Calculated properties

When alluaudite-like Na3In2(PO4)3 is calculated with HSE06, the clamped-ion dielectric permittivity ε(∞) is 2.68, the optical index n is 1.64, the linear birefringence is 0.021, the electronic zero-frequency reflectivity R(0) is 0.058 and the electronic part of the polarisability (α_el) is 20.6 Å³ per formula unit.
When F2 Mg1 (I4_1/amd, #141) is calculated with HSE06, the clamped-ion dielectric permittivity ε(∞) is 1.83, the optical index n is 1.35, the linear birefringence is 0.008, the electronic zero-frequency reflectivity R(0) is 0.022 and the electronic part of the polarisability (α_el) is 1.86 Å³ per formula unit. Experimentally, F2 Mg1 (P42/mnm) has a refractive index of 1.38 (at 500 nm) and a size of the birefringence of 0.012 (single crystal, green light, optically positive). Experimentally, F2 Mg1 (rutile, P42/mnm) has an electronic permittivity of 1.91.
We ran HSE06 on O2 Sb2 Sr2 Te3 (C2/m, #12) and found that its clamped-ion dielectric permittivity ε(∞) is 13.9, its optical index n is 3.73, its linear birefringence is 2.197, its electronic zero-frequency reflectivity R(0) is 0.333 and its electronic part of the polarisability (α_el) is 47.0 Å³ per formula unit.
We ran r²SCAN+U+rVV10 and HSE06 on Br1 O1 V1 (Pmmn, #59) and found that its clamped-ion dielectric permittivity ε(∞) is 4.32, its ionic dielectric constant is 4.03, its optical index n is 2.08, its linear birefringence is 0.246, its electronic zero-frequency reflectivity R(0) is 0.123 and its electronic part of the polarisability (α_el) is 6.78 Å³ per formula unit.
When alpha-quartz BeF2 is calculated with HSE06, the clamped-ion dielectric permittivity ε(∞) is 1.78, the optical index n is 1.33, the linear birefringence is 0.003, the electronic zero-frequency reflectivity R(0) is 0.020 and the electronic part of the polarisability (α_el) is 1.60 Å³ per formula unit. In experiments on BeF2 (amorphous), the refractive index is 1.275 (visible light, printed wavelength doubtful).
When inverse spinel Mg2SnO4 (Imma, #74) is calculated with HSE06, the clamped-ion dielectric permittivity ε(∞) is 3.15, the optical index n is 1.77, the linear birefringence is 0.094, the electronic zero-frequency reflectivity R(0) is 0.078 and the electronic part of the polarisability (α_el) is 8.04 Å³ per formula unit.
When Al1 Au1 S2 (R-3m, #166) is calculated with r²SCAN, the clamped-ion dielectric permittivity ε(∞) is 7.03, the ionic dielectric constant is 2.68, the optical index n is 2.65, the linear birefringence is 0.363, the electronic zero-frequency reflectivity R(0) is 0.205 and the electronic part of the polarisability (α_el) is 12.4 Å³ per formula unit.
When Ba1 F5 Ni1 (P2_12_12_1, #19) is calculated with r²SCAN+U and HSE06, the clamped-ion dielectric permittivity ε(∞) is 2.67, the ionic dielectric constant is 5.22, the optical index n is 1.63, the linear birefringence is 0.035, the electronic zero-frequency reflectivity R(0) is 0.058 and the electronic part of the polarisability (α_el) is 8.08 Å³ per formula unit.
We ran HSE06 on Ca2 O18 Ru7 (P-1, #2) and found that its clamped-ion dielectric permittivity ε(∞) is 9.74, its optical index n is 3.12, its linear birefringence is 0.195, its electronic zero-frequency reflectivity R(0) is 0.265 and its electronic part of the polarisability (α_el) is 55.2 Å³ per formula unit.
We ran HSE06 on Ge2 Li1 N3 (Cmc2_1, #36) and found that its clamped-ion dielectric permittivity ε(∞) is 4.61, its optical index n is 2.15, its linear birefringence is 0.052, its electronic zero-frequency reflectivity R(0) is 0.133 and its electronic part of the polarisability (α_el) is 8.65 Å³ per formula unit.
When α-Hg2MoO4 (C2/c, #15) is calculated with HSE06, the clamped-ion dielectric permittivity ε(∞) is 5.73, the optical index n is 2.39, the linear birefringence is 0.497, the electronic zero-frequency reflectivity R(0) is 0.169 and the electronic part of the polarisability (α_el) is 16.3 Å³ per formula unit.
We ran HSE06 on H6 Mn1 O16 S4 (P2_1/c, #14) and found that its clamped-ion dielectric permittivity ε(∞) is 2.35, its optical index n is 1.53, its linear birefringence is 0.072, its electronic zero-frequency reflectivity R(0) is 0.044 and its electronic part of the polarisability (α_el) is 21.6 Å³ per formula unit.
When Cr1 O3 Ti1 (P1, #1) is calculated with r²SCAN+U and HSE06, the clamped-ion dielectric permittivity ε(∞) is 5.96, the ionic dielectric constant is 8.36, the optical index n is 2.44, the linear birefringence is 0.146, the electronic zero-frequency reflectivity R(0) is 0.175 and the electronic part of the polarisability (α_el) is 7.62 Å³ per formula unit.
When Co1 Na5 O2 S1 (P4/mmm, #123) is calculated with HSE06, the clamped-ion dielectric permittivity ε(∞) is 3.35, the optical index n is 1.83, the linear birefringence is 0.126, the electronic zero-frequency reflectivity R(0) is 0.086 and the electronic part of the polarisability (α_el) is 17.4 Å³ per formula unit.
When Al1 Nb1 O6 Ti1 (P4_2nm, #102) is calculated with HSE06, the clamped-ion dielectric permittivity ε(∞) is 5.03, the optical index n is 2.24, the linear birefringence is 0.147, the electronic zero-frequency reflectivity R(0) is 0.147 and the electronic part of the polarisability (α_el) is 12.7 Å³ per formula unit.
When Ba1 Cu2 Se2 (I4/mmm, #139) is calculated with r²SCAN, the clamped-ion dielectric permittivity ε(∞) is 9.35, the ionic dielectric constant is 13.7, the optical index n is 3.06, the linear birefringence is 0.063, the electronic zero-frequency reflectivity R(0) is 0.257 and the electronic part of the polarisability (α_el) is 18.9 Å³ per formula unit.
We ran HSE06 on F6 K1 Sb1 (P4_2/mcm, #132) and found that its clamped-ion dielectric permittivity ε(∞) is 1.86, its optical index n is 1.36, its linear birefringence is 0.003, its electronic zero-frequency reflectivity R(0) is 0.024 and its electronic part of the polarisability (α_el) is 7.06 Å³ per formula unit.
When O8 Rb2 Se2 Sr1 (R-3m, #166) is calculated with r²SCAN (remark: has imaginary modes), the clamped-ion dielectric permittivity ε(∞) is 2.67, the optical index n is 1.63, the linear birefringence is 0.022, the electronic zero-frequency reflectivity R(0) is 0.058, the electronic part of the polarisability (α_el) is 18.0 Å³ per formula unit and the ω_LO,max is 941 cm-1.
When Br4 K2 Zn1 (P2_1, #4) is calculated with HSE06, the clamped-ion dielectric permittivity ε(∞) is 2.76, the optical index n is 1.66, the linear birefringence is 0.007, the electronic zero-frequency reflectivity R(0) is 0.062 and the electronic part of the polarisability (α_el) is 19.8 Å³ per formula unit.
We ran r²SCAN+U and HSE06 on CsCrF4 (P-62m) and found that its clamped-ion dielectric permittivity ε(∞) is 2.26, its ionic dielectric constant is 3.87, its optical index n is 1.50, its linear birefringence is 0.013, its electronic zero-frequency reflectivity R(0) is 0.040 and its electronic part of the polarisability (α_el) is 7.31 Å³ per formula unit.
We ran r²SCAN and r²SCAN+rVV10 on As1 Se2 (C2/m, #12) (remark: has imaginary modes) and found that its clamped-ion dielectric permittivity ε(∞) is 16.8, its optical index n is 4.10, its linear birefringence is 1.956, its electronic zero-frequency reflectivity R(0) is 0.369, its electronic part of the polarisability (α_el) is 15.0 Å³ per formula unit and its ω_LO,max is 280 cm-1.
We ran HSE06 on Mg2NbN3 (C2/m) and found that its clamped-ion dielectric permittivity ε(∞) is 7.68, its optical index n is 2.77, its linear birefringence is 0.406, its electronic zero-frequency reflectivity R(0) is 0.221 and its electronic part of the polarisability (α_el) is 10.3 Å³ per formula unit.
When Ag1 Al1 Ge1 Se4 (I-4, #82) is calculated with HSE06, the clamped-ion dielectric permittivity ε(∞) is 6.21, the optical index n is 2.49, the linear birefringence is 0.022, the electronic zero-frequency reflectivity R(0) is 0.183 and the electronic part of the polarisability (α_el) is 27.0 Å³ per formula unit.
When Ga1 O6 V2 (Cm, #8) is calculated with r²SCAN+U and HSE06 (remark: has imaginary modes), the clamped-ion dielectric permittivity ε(∞) is 4.26, the optical index n is 2.06, the linear birefringence is 0.123, the electronic zero-frequency reflectivity R(0) is 0.121, the electronic part of the polarisability (α_el) is 13.9 Å³ per formula unit and the ω_LO,max is 1071 cm-1.
When C4H14F5N2Sc (Ibam, #72) is calculated with HSE06, the clamped-ion dielectric permittivity ε(∞) is 2.23, the optical index n is 1.49, the linear birefringence is 0.017, the electronic zero-frequency reflectivity R(0) is 0.039 and the electronic part of the polarisability (α_el) is 14.7 Å³ per formula unit.
When K1 Li1 O2 Zn1 (C2/m, #12) is calculated with HSE06, the clamped-ion dielectric permittivity ε(∞) is 3.03, the optical index n is 1.74, the linear birefringence is 0.055, the electronic zero-frequency reflectivity R(0) is 0.073 and the electronic part of the polarisability (α_el) is 6.13 Å³ per formula unit.
When Ni3 O14 P4 Pb1 (P2_1/c, #14) is calculated with r²SCAN+U and HSE06, the clamped-ion dielectric permittivity ε(∞) is 3.19, the ionic dielectric constant is 7.31, the optical index n is 1.79, the linear birefringence is 0.030, the electronic zero-frequency reflectivity R(0) is 0.080 and the electronic part of the polarisability (α_el) is 25.3 Å³ per formula unit.
We ran HSE06 on GdVO3 (Pnma) and found that its clamped-ion dielectric permittivity ε(∞) is 4.81, its optical index n is 2.19, its linear birefringence is 0.037, its electronic zero-frequency reflectivity R(0) is 0.140 and its electronic part of the polarisability (α_el) is 7.70 Å³ per formula unit.
We ran HSE06 on Mg2 P2 Se6 (C2/m, #12) and found that its clamped-ion dielectric permittivity ε(∞) is 5.77, its optical index n is 2.40, its linear birefringence is 0.442, its electronic zero-frequency reflectivity R(0) is 0.170 and its electronic part of the polarisability (α_el) is 35.3 Å³ per formula unit.
When Ir1 Na2 O4 Rb2 (P2_1/c, #14) is calculated with HSE06, the clamped-ion dielectric permittivity ε(∞) is 3.34, the optical index n is 1.83, the linear birefringence is 0.137, the electronic zero-frequency reflectivity R(0) is 0.085 and the electronic part of the polarisability (α_el) is 15.9 Å³ per formula unit.
When Co1 F6 In1 (P-1, #2) is calculated with HSE06, the clamped-ion dielectric permittivity ε(∞) is 2.48, the optical index n is 1.57, the linear birefringence is 0.037, the electronic zero-frequency reflectivity R(0) is 0.050 and the electronic part of the polarisability (α_el) is 8.23 Å³ per formula unit.
When rock-salt LiCl is calculated with HSE06, the clamped-ion dielectric permittivity ε(∞) is 2.83, the optical index n is 1.68, the linear birefringence is 0.000, the electronic zero-frequency reflectivity R(0) is 0.065 and the electronic part of the polarisability (α_el) is 3.02 Å³ per formula unit. In the lab, LiCl (Fm-3m) shows an electronic permittivity of 2.79 and a refractive index of 1.662 (NaCl type, at 589 nm, 291 K).